DFT results

SiGe (F-43m) with Sn on 3.12% of the Ge sites (7.3×10²⁰ cm⁻³) (ordered alloy, periodic array of neutral dopants, at the undoped r2SCAN lattice, no spin-orbit coupling) was studied in TASK on r2SCAN geometries (remark: not checked against measurements), where its number of free carriers per dopant atom in the host bands equals 0.00. Within HSE06 on r2SCAN geometries, a Ga atom (bonded to 4 O at 1.81 to 1.87 Å) in a-InGaZnO4 (low density, 5.24 g/cc) (defect-free, quenched sample 6) (remark: such values missed their lab check; a learned potential made the glass) is found to have a ⁷¹Ga QCC (C_Q) of -12.8 MHz. The reaction O-H* + O-MoF5* → (O)2MoF4* + HF (later ligand exchange; following O-H* + MoF6 → O-MoF5* + HF; the grafted Mo is bonded to one O of the surface) on hydroxylated α-Al2O3(0001), with 15.3 bridging OH per nm² (1.37 nm² cell) was studied in r2SCAN+rVV10, where its ZPVE correction to the activation barrier equals -0.10 eV and its difference in zero-point energy between the separated products and the reactant state (products minus reactant) equals -0.10 eV. Within ωB97M-V//ωB97X-D3(BJ), the gas-phase dissociative ionization e⁻ + In(NEtMe)3 → In(NEtMe)2 + NEtMe⁺ (rearranged) + 2 e⁻ (remark: not checked against measurements) is found to have a 0 K thermochemical threshold energy of 7.57 eV. The reaction RuO4 → RuO3* + O* at a full inhibitor layer of ethanethiol (bound by EtSH → C2H5S* + ½ H2; 5.0 per nm²), less one molecule per cell, on bare TiN(100) surface (1.78 nm² cell) was studied in r2SCAN+rVV10 (remark: its electronic state is in doubt; other bonds change too; the inhibitors move aside, over an unknown barrier), where its qB(reacting Ti, TS) from Bader charge analysis equals 1.92 e, its qB(reacting Ru, TS) from Bader charge analysis equals 1.29 e and its qB(reacting O, TS) from Bader charge analysis equals -1.07 e. the surface reaction SiBrI3(a) → SiBrI2(a) + I(a) on the Si termination of TiSi(210) (unit cell axes b < c < a) was studied in harmonic transition-state theory on RPBE//rev-vdW-DF2 (remark: it probably has a faster way to split; further bonds break past the saddle), where its log10 of the reverse reaction rate per site in s⁻¹ at unit coverages and 300 °C equals 5.0 and its log10 of the probability of reaction per surface impingement from the gas at 300 °C equals -0.1. Within r2SCAN-D4//PBE0-D3(BJ), the gas-phase reaction BF → B + F (remark: not checked against measurements) is found to have a bond strength as the dissociation enthalpy at T = 298 K of 748.9 kJ/mol. Within r2SCAN+rVV10, AlMe3 on Cl-terminated Si(100)-(2×1) with one Cl per dimer atom (coverage 0.85 per nm², intact) (remark: not checked against measurements; at best metastable, as a reacted form is lower in r2SCAN+rVV10) is found to have an E_ads (vs. ½ Al2Me6) of 0.18 eV.